crystal  symmetry  system  functional  remark  result
β-RuTa  -  -  CHGNet 0.3.0 (machine-learned potential)  without LO-TO splitting  top zone-centre optical mode 40 cm^-1
Ni3Sn2Sb2  Cm  -2% biaxial strain in the (001) plane  DFT (LDA)  -  distance from Sn to its farthest first-shell neighbor 2.913 angstrom; strain perpendicular to the (001) plane 2.135 %
orthorhombic PdHfSi  Pnma  external pressure of 5 GPa  PET-MAD-S 1.6+D3(BJ) (machine-learned potential)  -  wavenumber of the lowest-lying optical phonon at the Brillouin zone centre (negative if imaginary) 114.4 cm^-1
rhombohedral Mo₃W  R3̄m  -  DFT (PBE)  -  mean atomic volume 15.8 A^3/atom
orthorhombic SnHfGe₂O₈  Cmm2  (010) plane strained biaxially by -1.2%  DFT (PBEsol)  -  cell parameter a 6.421 angstrom; unit-cell edge length b 6.562 angstrom; c lattice constant 6.051 angstrom; density 7.431 g/cm3; average nearest-neighbor distance ⟨dNN⟩ 1.915 angstrom; d_min(O–first shell) 1.875 angstrom
hexagonal HgSnS₂  P6̄m2  -  vdW-DF2  -  heat of formation -0.30 eV per atom
monoclinic Pd₂PtTiSi₄  Pm  external pressure of 10 GPa  DFT (LDA)  -  D(E) averaged from about 0.2 eV below to about 0.2 eV above EF 0.420 states/eV per atom
orthorhombic WV  Cmmm  -  DFT (PBE)  -  distance from W to its farthest first-shell neighbor 2.711 angstrom
HfGeSi4N8  R3m  -1% biaxial strain in the (10-10) plane  optB88-vdW  -  directional harmonic mean hole mass ⟨1/mh*⟩⁻¹ 0.717 mₑ
orthorhombic AlB₇P₈  Pmm2  -  r2SCAN+D3(BJ)  -  mean atomic volume 17.1 A^3/atom
orthorhombic TiZrCa₂O₆  Pmm2  same cell size and shape as Pb₂ZrTiO₆  DFT (PBE)  -  average nearest-neighbor distance ⟨dNN⟩ 2.020 angstrom; mean Ca-site bond distance (CN = 8) 2.680 angstrom
ZnSO4  Pnma  +0.8% uniaxial strain along [010]  DFT (PBEsol)  -  distance from S to its farthest first-shell neighbor 1.516 angstrom; mean transverse normal strain -0.157 %